Computed values

Formula & Symmetry & System & Method & Bulk modulus [GPa] & lab value \\
\hline
zirconium niobium carbide ZrNbC2 & P4/mmm & - & PBE & 260 & - \\
NbC & Fm-3m & on the lattice of HfC & SevenNet-0 (machine-learned potential) & 195 & unstrained NbC (Fm-3m): bulk modulus 296 GPa \\